LDA gives a sulfur atom occupying a fluorine lattice site (SF) (next to 1 Hg) in Cs2F4Hg [I4/mmm, no. 139] (ε_biaxial = -1.5%, strain plane (001) in the ordered-cell basis, doping level 1/20) a total magnetic moment per cell of 1 μB and a max. atomic spin moment m_s of 0.324 μB. PBEsol gives a cadmium atom occupying a gallium lattice site (CdGa) in Al2GaInO6 [R3, no. 146] (1 out of 4) a substitution energy of 4.08 eV.